DFT results

compound, space group, theory, result
tetragonal NpNa₂F₈, "I4/mmm, #139", r2SCAN, formation energy -3.15 eV per atom
hexagonal MoZr₆Sb₂, "P6̄2m, #189", r2SCAN, mean Bader charge (Zr) 0.98 e; mean Bader charge (Mo) -2.22 e; mean Bader charge (Sb) -1.83 e
monoclinic Sn₃GaCa₃, "C2/m, #12", r2SCAN, field gradient Vzz (Ga) 1.20 ×10²¹ V/m²; field gradient's asymmetry (Ga) 0.15; quadrupole coupling size (Ga) 4.95 MHz; highest NQR line (Ga) 2.49 MHz
CsCoMnCl6, C2, r2SCAN+U+rVV10 shifted to the HSE06 gap, theoretical onset above band gap 0.01 eV; onset of direct absorption at 10 per μm 2.33 eV; direct absorption at 589 nm 1.4 per μm; efficiency of an ideal solar cell 0.5 μm thick by direct absorption 21.4 %
RbKRuF6, P312, r2SCAN, magnetisation 0.13 T
rhombohedral In₂RhRuLa₆, "R3̄, #148", r2SCAN, colour CIELAB (L*) 81; colour CIELAB (a*) -2; colour CIELAB (b*) 10; colour CIELAB (C*) 10
ramsdellite MnO2, Pnma, r2SCAN+U, distance to the next valence band of its spin 0.36 eV
monoclinic NpIn₂NaCl₆, "C2/m, #12", r2SCAN+rVV10, hole mass (along b) 22 m_e; hole mass (at 7° from [10−1]) 38 m_e
monoclinic AuNi₂La₄, "Cc, #9", r2SCAN, formation energy -0.39 eV per atom
monoclinic SnPdLi₄O₆, "C2, #5", r2SCAN, "electrons per atom (filled shells, Pd 4d) 7.9; band centre from the valence band top (filled shells, Pd 4d) -3.42 eV; electrons per atom (filled shells, Sn 5s) 0.7; band centre from the valence band top (filled shells, Sn 5s) -6.06 eV; electrons per atom (filled shells, Sn 5p) 0.9; band centre from the valence band top (filled shells, Sn 5p) -3.98 eV"
monoclinic PtY₃Si₃, "C2/m, #12", r2SCAN, mean Bader basin volume (Y) 16.0 Å³; mean Bader basin volume (Pt) 25.3 Å³; mean Bader basin volume (Si) 23.3 Å³
tetragonal Al₂CuMo, "P4/mmm, #123", r2SCAN, bulk modulus 161 GPa
V2RuIr, P21/m, r2SCAN + spin-orbit coupling, magnetic anisotropy constant 0.30 MJ/m³; magnetic anisotropy energy 0.10 meV per magnetic atom; spin magnetisation 0.12 T
orthorhombic Cr₆UP₄, "Pmmn, #59", r2SCAN, formation energy -0.55 eV per atom
LaNiSi2, Cmcm, r2SCAN, absorption of a small sphere in water (400 to 700 nm) 16 μm²/μm³; absorption of a small sphere in water (700 to 1350 nm) 6.8 μm²/μm³
monoclinic In₃CuMg, "P2₁/c, #14", r2SCAN, quadrupole coupling size (Cu) 3.87 MHz; highest NQR line (Cu) 1.96 MHz